With MS-B86bl, we obtain for a neutral chromium-on-cobalt antisite defect in Mg2CrCo3S8 [No. 166] (28-atom cell, from the pure elements) (remark: not the ground state; doubtful: it includes the strain energy of another functional's geometry) a formation energy of -1.01 eV.

With MACE-MPA-0 (machine-learned potential), we obtain for a neutral Ag vacancy (site 2 of 3) in Pt2Ag3 [P2/m] (30-atom cell, Pt-rich) a formation energy of 1.00 eV.

Calculations on a neutral oxygen interstitial in BaNi4Au8 [No. 139] (26-atom cell, from the pure elements) with r2SCAN yield a formation energy of -0.04 eV.

Calculations on a neutral Pt vacancy (site 1 of 3) in Ba2Pt4NiGe3 [P-4m2] (30-atom cell, from the pure elements) with PBEsol yield a formation energy of 1.39 eV.

With MS1, we obtain for a neutral vacant gallium site (site 2 of 5) in Ga5NPAs3 [No. 8] (30-atom cell, from the pure elements) (remark: doubtful: it includes the strain energy of another functional's geometry) a formation energy of 3.53 eV.

With r2SCAN+rVV10, we obtain for a neutral H interstitial in Sc2IrCo [P4/mmm] (32-atom cell, from the pure elements) a formation energy of -0.86 eV.

With MACE-MPA-0 (machine-learned potential), we obtain for a neutral vacant oxygen site (3-fold site) in LuAP [No. 74] (40-atom cell, from the pure elements) a formation energy of 7.29 eV.

Calculations on a neutral zinc-on-magnesium antisite defect (site 1 of 2) in Mg2CdZn5O8 [No. 156] (48-atom cell, from the pure elements) with HSE06 yield a formation energy of 2.30 eV.

With BEEF-vdW, we obtain for a neutral vacant carbon site in Zr3CN2 [No. 187] (36-atom cell, from the pure elements) (remark: doubtful: it includes the strain energy of another functional's geometry) a formation energy of 0.92 eV.

With PET-OMat-S (machine-learned potential), we obtain for a neutral vacant lanthanum site in LaYGa2Al2 [No. 164] (24-atom cell, from the pure elements) a formation energy of 3.69 eV.

With r2SCAN, we obtain for a neutral Te vacancy (8-fold site) in CsMnTe2 [P-1] (32-atom cell, from the pure elements) a formation energy of 0.86 eV.

Calculations on a neutral Tl-on-Cs antisite in CsTlO2 [R-3m] (28-atom cell, from the pure elements) with r2SCAN yield a formation energy of 1.05 eV.

Calculations on a neutral Al vacancy (next to 6 Al, 4 Ni and 4 Pt) in RuPtNi2Al4 [P4mm] (32-atom cell, from the pure elements) with PBEsol yield a formation energy of 1.98 eV.

With mBEEF, we obtain for a neutral Zn vacancy (site 2 of 2) in Mg3Cd3Zn2S8 [P-4] (32-atom cell, from the pure elements) (remark: doubtful: it includes the strain energy of another functional's geometry) a formation energy of 4.65 eV.

Calculations on a neutral copper interstitial in Mg2Zn4S5Se [No. 8] (36-atom cell, from the pure elements) with SevenNet-0 (machine-learned potential) yield a formation energy of 1.28 eV.

With PET-OMat-S (machine-learned potential), we obtain for a neutral vacant indium site (site 3 of 3) in In5S7 [No. 12] (36-atom cell, S-rich) a formation energy of -0.54 eV.

With r2SCAN+D3(BJ), we obtain for a neutral vacant oxygen site in FrInO2 [No. 122] (32-atom cell, from the pure elements) (remark: doubtful: it includes the strain energy of another functional's geometry) a formation energy of 3.27 eV.

With r2SCAN, we obtain for a neutral O vacancy (1-fold site) in RbKI2O6 [Pm] (30-atom cell, from the pure elements) (remark: doubtful: two programs disagree under PBEsol) a formation energy of 1.69 eV.

With LDA, we obtain for a neutral germanium-on-tellurium antisite defect (next to 3 Sb) in a sheet of GST124 (28-atom cell, from the pure elements) (remark: doubtful: it includes the strain energy of another functional's geometry) a formation energy of 1.42 eV.

Calculations on a neutral La interstitial in La2PdAs2 [P63/mmc] (30-atom cell, from the pure elements) with r2SCAN yield a formation energy of 2.13 eV.

Calculations on a neutral vacant gallium site (site 3 of 6) in Ga6N5Sb [No. 6] (24-atom cell, from the pure elements) with r2SCAN yield a formation energy of -0.40 eV.

With SevenNet-l3i5 (machine-learned potential), we obtain for a neutral vacant oxygen site (4-fold site) in SrNbO3 [No. 140] (40-atom cell, from the pure elements) a formation energy of 5.91 eV.

Calculations on a neutral vacant arsenic site (3-fold site) in Sr3Cu4As4 [No. 164] (33-atom cell, from the pure elements) with r2SCAN yield a formation energy of 3.88 eV.

Calculations on neutral interstitial fluorine in Na2ScAgF6 [No. 146] (30-atom cell, from the pure elements) with HSE06 (remark: doubtful: it includes the strain energy of another functional's geometry) yield a formation energy of 0.02 eV.

With MACE-MPA-0 (machine-learned potential), we obtain for a neutral vacant vanadium site in SrAgVTe3 [No. 11] (24-atom cell, from the pure elements) a formation energy of 1.15 eV.

Calculations on a neutral vacant palladium site in a sheet of PdGeSe4 (36-atom cell, from the pure elements) with LDA (remark: doubtful: it includes the strain energy of another functional's geometry) yield a formation energy of 4.43 eV.

With SG4, we obtain for a neutral Li interstitial in Ag2TcI6 [R-3] (36-atom cell, from the pure elements) (remark: doubtful: it includes the strain energy of another functional's geometry) a formation energy of -1.80 eV.

With r2SCAN+SOC, we obtain for a neutral La vacancy in LaAu6 [C2/c] (28-atom cell, Au-rich) (remark: doubtful: it includes the strain energy of another functional's geometry) a formation energy of 1.01 eV.

With PBEsol, we obtain for a neutral vacant ruthenium site (next to 8 Al, 1 Co and 5 Ru) in Ru3CoNiAl5 [No. 99] (40-atom cell, from the pure elements) a formation energy of 1.40 eV.

Calculations on a neutral yttrium-on-cobalt antisite defect in YCo4Ni8 [No. 12] (26-atom cell, from the pure elements) with PBEsol yield a formation energy of 1.60 eV.

Calculations on a neutral lanthanum-on-potassium antisite defect (site 2 of 2) in RbK2LaI6 [No. 146] (30-atom cell, from the pure elements) with r2SCAN+D3(BJ)-ATM yield a formation energy of 1.65 eV.

With r2SCAN, we obtain for a neutral vacant lithium site in RbLiWO4 [No. 82] (28-atom cell, from the pure elements) a formation energy of 6.12 eV.